DFT results

r2SCAN+rVV10 run on rhombohedral vanadium sesquioxide finished: DOS within ~0.4 eV of E_F = 0.484 states/eV per atom, electron spin polarization in an energy window around E_F = 99.10 %, highest spin magnetic moment among all atomic sites = 1.658 μ_B; vs expt.: ordered moment 1.2 μB (for V)
optB88-vdW run on rhombohedral CoRuMoSi3 (R3m) finished: DOS within ~0.4 eV of E_F = 0.365 states/eV per atom
DFT-LDA run on monoclinic Sc6P2As3Sb (C2/m) finished: DOS within ~0.4 eV of E_F = 0.176 states/eV per atom
MS0 run on rhombohedral Y4TeSe2 (R-3m) finished: DOS within ~0.4 eV of E_F = 0.565 states/eV per atom
r2SCAN+SOC run on orthorhombic W2TaHfSi2 (Fmm2), Ta_W^0 defect, 36-atom cell finished: DOS within ~0.4 eV of E_F = 0.585 states/eV per atom
HSE06 hybrid DFT run on orthorhombic Cu3Sr2O5 (Cmmm), Li_Cu defect (site 1 of 2), 1 in 12 finished: DOS within ~0.4 eV of E_F = 0.149 states/eV per atom
DFT (PBEsol) run on tetragonal GaZnTiHf (I-4m2), Zn_Ti^0 defect, 32-atom cell finished: DOS within ~0.4 eV of E_F = 0.713 states/eV per atom
HSE06 hybrid DFT run on tetragonal Zn11Sr (I4_1/amd), Ag_Zn defect (site 3 of 3), 1 in 22 finished: DOS within ~0.4 eV of E_F = 0.184 states/eV per atom
DFT (PBEsol) run on bcc vanadium, Gd_V defect, 1 in 32 finished: DOS within ~0.4 eV of E_F = 1.552 states/eV per atom, electron spin polarization in an energy window around E_F = 0.30 %, total spin moment m_s of the cell = 7.526 μ_B, highest spin magnetic moment among all atomic sites = 6.880 μ_B
r2SCAN meta-GGA run on hexagonal Au2Nb (P6/mmm), Pt_Au defect, 3.12% Pt (remark: doubtful: the cells may differ in a second way, such as a distortion that only some of them made, so their differences needn't come from the stated change) finished: DOS within ~0.4 eV of E_F = 0.338 states/eV per atom
SOGGA run on BaSrZn2 (R3m) finished: DOS within ~0.4 eV of E_F = 0.985 states/eV per atom
DFT (PBEsol) run on orthorhombic Al8Ga3La3 (Immm), Pb_Ga defect (12-fold site), 1 in 9 finished: DOS within ~0.4 eV of E_F = 0.384 states/eV per atom